First-principles data

amorphous InGaZnO4 cooled from the melt at 270 K/ps, Ga atom (bonded to 4 O; 3.26 Å from the defect) at an O vacancy holding one H (charge +1; as H on metal; the missing O was bonded to 1 In, 1 Ga and 2 Zn; nearest metals Ga at 1.9 Å, Zn at 2.4 Å, Zn at 2.5 Å, In at 2.8 Å and Ga at 3.3 Å) by DFT-r2SCAN (remark: such values missed their lab check; a learned potential made the glass) => quadrupole coupling C_Q of ⁷¹Ga -9.6 MHz, field-gradient asymmetry η 0.37
amorphous Ga2O3, Ga atom (neighbours O at 1.89, 1.92, 1.98, 2.00 and 2.01 Å; nearest metal Ga at 2.93 Å; 3.21 Å from the defect) at interstitial H (charge +1; as a hydroxyl; nearest metals Ga at 2.4 Å, Ga at 2.5 Å, Ga at 2.6 Å, Ga at 2.7 Å and Ga at 3.2 Å) by LAK on r2SCAN geometries (remark: such values missed their lab check; a learned potential made the glass; the sign means little, as η is near 1) => quadrupole coupling C_Q of ⁷¹Ga 10.0 MHz, field-gradient asymmetry η 0.89
non-crystalline In–Ga–Zn oxide with [In]:[Ga]:[Zn] = 1:3:2, Ga atom (bonded to 4 O; 3.74 Å from the defect) (the lower in coupling of 2 such) at an O vacancy (charge 0; the missing O was bonded to 3 Ga; nearest metals Ga at 1.4 Å, Ga at 1.7 Å, Ga at 2.1 Å, Ga at 3.5 Å and Ga at 3.5 Å) by DFT-r2SCAN (remark: such values missed their lab check; a learned potential made the glass; the sign means little, as η is near 1) => quadrupole coupling C_Q of ⁷¹Ga -21.4 MHz, field-gradient asymmetry η 0.90
non-crystalline In–Ga–Zn oxide with [In]:[Ga]:[Zn] = 4:2:3, Ga atom (bonded to 4 O at 1.81 to 1.91 Å), defect-free quenched configuration #4 by HSE06 on r2SCAN geometries (remark: such values missed their lab check; a learned potential made the glass) => quadrupole coupling C_Q of ⁷¹Ga 18.8 MHz
non-crystalline In–Ga–Zn oxide with [In]:[Ga]:[Zn] = 1:4:1, Ga atom (neighbours O at 1.88, 1.92, 1.93 and 2.32 Å; H at 1.53 Å; nearest metal Ga at 3.08 Å; 1.53 Å from the defect) at an O vacancy holding one H (charge -1; as H on metal; the missing O was bonded to 1 In and 2 Ga; nearest metals Ga at 1.7 Å, In at 1.8 Å, Ga at 2.3 Å, Ga at 3.2 Å and Ga at 3.3 Å) by DFT-r2SCAN (remark: such values missed their lab check; a learned potential made the glass; metals trap two of the electrons, and in HSE06 such forms are almost never as stable as charge +1) => quadrupole coupling C_Q of ⁷¹Ga -25.4 MHz, field-gradient asymmetry η 0.74